DFT results

## Y2Hf3N6 (space group #12)
r²SCAN results
magnetization M: 0.00 μB/atom

## tungstic oxide (space group #147)
HSE results
calculated band-gap energy: 3.58 eV
measured: WO3 (P21/c): band gap 2.8 eV (approximate)

## Li2MgHf6Zr3N12 (space group #164)
r²SCAN results
ρ_calc: 9.53 g cm⁻³
ΔE vs. competing phases: 17 meV atom⁻¹
cohesive energy of the solid: 6.71 eV per atom
DOS at E_F: 0.13 per eV per atom

## PbSnTeSe (space group R3m)
HSE06+D3 results
calculated minimum vertical gap between the valence and conduction bands: 0.24 eV
ρ_calc: 7.61 g cm⁻³
ΔE vs. competing phases: 29 meV atom⁻¹

## BeInAlSiAs4 (space group #82), (211) face
r2SCAN+rVV10 results
surface formation energy: 1.02 J/m^2

## Mn2HF3 (space group #14)
r2SCAN+U results
volume: 12.6 A^3/atom

## RbKHfTaON3 (space group #61)
HSE results
calculated minimum vertical gap between the valence and conduction bands: 3.30 eV

## cubic lanthanum(III) oxide (space group #206)
HSE results
calculated minimum vertical gap between the valence and conduction bands: 5.12 eV
calculated band gap including spin-orbit coupling: 4.93 eV
ρ_calc: 5.93 g cm⁻³
ΔE vs. competing phases: -484 meV atom⁻¹
measured: density 5.898 g/cm³ (cubic); La2O3 (C-form, Ia-3): optical gap 5.6 eV (film, onset of strong absorption, UV absorption edge)

## Zn2W3O8 (space group #160)
r2SCAN+U results
bulk modulus B_0: 159 GPa

## Mo2AlSi3 (space group #151), (0001) face
r²SCAN results
surface formation energy: 2.27 J/m^2

## Bi2GaO6 (space group #136), (211) face
r²SCAN results
surface formation energy: 0.69 J/m^2

## Sc3Os3Ge2B (space group Pnma)
r²SCAN results
bulk modulus B_0: 167 GPa

## Sc2O2Se (space group P-3m1)
HSE results
calculated minimum vertical gap between the valence and conduction bands: 2.93 eV
calculated band gap including spin-orbit coupling: 1.96 eV

## LiGa2Al (space group P4/mmm)
r2SCAN, from the optical spectrum results
plasma frequency of the Drude term: 9.74 eV

## half-Heusler LiInSi, temperature: 300
Boltzmann equation in r2SCAN+rVV10 results
average lattice thermal conductivity at 300 K from the Boltzmann transport equation with r2SCAN: 11.90 W/mK
lattice thermal conductivity along the least conductive direction at 300 K (BTE, r2SCAN): 11.90 W/mK
ratio of κ_L in the most conductive direction to that in the least conductive at 300 K (Boltzmann transport, r²SCAN): 1.00
r2SCAN+vdW average phonon linewidth-to-frequency ratio at 300 K: 1.6 %
Wigner coherence term as a fraction of the total lattice thermal conductivity at 300 K (r2SCAN, Boltzmann transport): 0.66 %

## La6Ni6P16S (space group R3m)
r²SCAN results
magnetization M: 0.00 μB/atom

## Cu2Ge3As2Te2 (space group #36)
r2SCAN+rVV10 results
volume: 23.8 A^3/atom

## lithium niobite (space group #160)
r2SCAN+rVV10 results
shear modulus: 90 GPa
Young's modulus (Y): 229 GPa

## MgTi3Ta2Mo2C8 (space group #166)
r²SCAN results
E_f: -0.56 eV per atom

## MgZnBe2S4 (space group #82), temperature: 300, grain: 20
r²SCAN results
lattice thermal conductivity along the most conductive direction at 300 K (BTE, r2SCAN): 17.32 W/mK
κ_L (avg., isotopically pure, 300 K, r2SCAN-BTE): 17.46 W/mK
four-phonon contribution to the total scattering rate of heat-carrying phonons at 300 K (BTE, r2SCAN): 5.3 %
Λ_50 at 300 K (phonon BTE, r2SCAN): 173.1 nm
lattice thermal conductivity κ_a at 300 K from r2SCAN BTE calculations: 17.32 W/mK
lattice thermal cond. κ_latt ∥ b (T = 300 K, r2SCAN, Boltzmann eq.): 17.32 W/mK

## LiGa2F6 (space group #136)
r²SCAN results
E_f: -2.66 eV per atom

## V4Mo2Si5 (space group #72)
r²SCAN results
increase in Raman shift of the highest-energy Raman-allowed mode under a linear compression of 1%: 23.0 cm-1

## Ca2GeSe4 (space group #62), (201) face
r²SCAN results
surface formation energy: 0.50 J/m^2

## Ba10Au5Al (space group Fmm2)
r²SCAN results
shear modulus: 6 GPa
Young's modulus (Y): 16 GPa